Computed values

Formula & Space group & expt. & Functional & Elastic Debye temperature [K] \\
\hline
AgAuSn & R-3m & - & PET-MAD-S 1.6 (machine-learned potential) & 122.8 \\
CsScSeTe & R3m & - & GGA-PBEsol & 217.5 \\
AlGeSb & P-3m1 & - & HSE & 305.9 \\
CsKPdCl$_4$ & Pmmm & - & GGA-PBEsol & 156.2 \\
InSe & Pnnm & InSe (hexagonal): Debye temperature = 190 K & r²SCAN & 190.4 \\
Mg$_2$GaSbN$_4$ & Pmn2$_1$ & - & GGA-PBEsol & 534.0 \\
TiV$_3$ & P4/mmm & - & GGA-PBEsol & 320.5 \\
ordered SrSe$_{0.25}$Te$_{0.75}$ & Cmmm & - & CAM-B3LYP & 227.1 \\
WVZrSnS8 & P-1 & - & HSE & 305.9 \\
Ba$_2$ZrPbO$_6$ & Fm-3m & - & GGA-PBEsol & 438.4 \\
Ca$_2$Ge$_3$O$_8$ & C2/m & - & GGA-PBEsol & 533.6 \\
GeSiN$_2$O & Cc & - & r²SCAN & 655.6 \\
ordered SnPbS$_{1.5}$Se$_{0.5}$ & Pmmm & - & LDA & 246.4 \\
BaAl$_2$SiSe$_6$ & P1 & - & GGA-PBEsol & 208.4 \\
Ra$_4$BiP$_3$H$_4$ & R3m & - & GGA-PBEsol & 172.6 \\
Pb$_3$Hf$_2$TiO$_9$ & P3m1 & - & GGA-PBEsol & 286.9 \\